Calculated properties

Eu2CN2Cl2 (C2/m) by GGA-PBEsol (remark: doubtful) → mean electron effective mass 1.12 electron masses
Sr2ScAgO6 (Fm-3m) by TASK (remark: doubtful) → mean electron effective mass 0.44 electron masses
Sc2Se2Te (Immm) by HSE06 → mean electron effective mass 0.52 electron masses
Mg2SeS (P-4m2), -3% uniaxial strain along [100] by mBEEF → mean electron effective mass 0.30 electron masses
In3Ga4AlP8 (Pm), +4.5% shear strain between [100] and [010] by r²SCAN → mean electron effective mass 0.15 electron masses
KTlO (C2/m), +1.6% uniaxial strain along [100] by r²SCAN → mean electron effective mass 0.42 electron masses
Mg3TeSe2 (Immm), -2% biaxial strain in the (010) plane by r²SCAN → mean electron effective mass 0.28 electron masses
MgTa2O6 (P42/mnm), -4.5% biaxial strain in the (001) plane, other dimensions held by r²SCAN (remark: doubtful) → mean electron effective mass 1.33 electron masses
beta-TeO3, -0.8% uniaxial strain along [0001] by r²SCAN → mean electron effective mass 0.53 electron masses
Ba2PbTe3 (P-3m1), +1% biaxial strain in the (0001) plane by HSE06 → mean electron effective mass 0.28 electron masses
RbCrS2O8 (P-3), on the lattice of KCrS2O8 by OFR2 (remark: doubtful) → mean electron effective mass 9.17 electron masses
KSeO4 (P-1), +2.25% uniaxial strain along [100], other dimensions held by r²SCAN → mean electron effective mass 1.68 electron masses